When the sodium yttrium scandium telluride Na3Y2ScTe6 [C2/m] is calculated with r2SCAN+rVV10, the mean Bader charge (Na) is 0.85 e, the mean Bader charge (Y) is 1.87 e, the mean Bader charge (Sc) is 1.73 e and the mean Bader charge (Te) is -1.34 e.